| crystal | space group | functional | remark | alloy formation enthalpy from the P4/mmm parent compounds MnRh₂Al₃ and ReRh₂Al₃ [meV atom⁻¹] |
|---|---|---|---|---|
| Al₆Rh₄ReMn | I4/mmm | PBEsol+SOC | doubtful: it includes the strain energy of another functional's geometry | -18.29 |